{"compound": "Dy3InN", "space_group": "Pm-3m", "method": "DFT-r2SCAN", "reflectance dip wavelength [nm]": 470, "reflectivity at the dip [%]": 48}
{"compound": "InIrRhTi", "space_group": "F-43m, No. 216", "method": "DFT-r2SCAN", "reflectance dip wavelength [nm]": 520, "reflectivity at the dip [%]": 43}
{"compound": "Y2Al2SnSi", "space_group": "Amm2", "method": "DFT-r2SCAN", "reflectance dip wavelength [nm]": 440, "reflectivity at the dip [%]": 52}
{"compound": "Hf2Ti2N3", "space_group": "C2/m", "method": "DFT-r2SCAN", "reflectance dip wavelength [nm]": 630, "reflectivity at the dip [%]": 46}
{"compound": "SrZn3", "space_group": "Pmmn", "method": "DFT-r2SCAN", "reflectance dip wavelength [nm]": 410, "reflectivity at the dip [%]": 43}
{"compound": "Co2GeMn", "space_group": "P4/mmm, No. 123", "method": "DFT-r2SCAN", "reflectance dip wavelength [nm]": 570, "reflectivity at the dip [%]": 47}
{"compound": "ScY3", "space_group": "P6_3/mmc, No. 194", "method": "DFT-r2SCAN", "reflectance dip wavelength [nm]": 740, "reflectivity at the dip [%]": 49}
{"compound": "Cu2PdSiTe4", "space_group": "I-42m, No. 121", "method": "r2SCAN+rVV10", "reflectance dip wavelength [nm]": 520, "reflectivity at the dip [%]": 21}